DFT (LDA) predicts that a neutral missing Tl atom (v_Tl) (6-fold site) in Tl5Te3 [I4/mcm] (32-atom simulation cell) has a density of states within about 0.4 eV of the Fermi level of 0.476 states/eV per atom.

DFT-PBEsol gives Pt substituting for In in Pd3In [Pm-3m] (12.5% Pt) a density of states within about 0.4 eV of the Fermi level of 0.830 states/eV per atom.